DFT results

| crystal | space group | theory | bulk modulus K [GPa] |
|---|---|---|---|
| AuSbSe | C2/c | r²SCAN+rVV10 | 41 |
| Cu6ScO8 | Fm-3m | DFT-r2SCAN | 152 |
| La2YPd2AgIn3 | Amm2 | DFT-r2SCAN | 79 |
| PdGaO2 | P63/mmc | DFT-r2SCAN | 190 |